Simulation summary

Compound & Method & Distance to the nearest Ir atom at the step's foot [Å] & net Bader charge at the bottom of the step [e] & Hirshfeld spin moment, absolute value, at the step's foot [μB] \\
\hline
one Co adatom at the A step of Ir(111), the step with a square microfacet & r2SCAN+rVV10 & 2.46 & 0.54 & 2.24 \\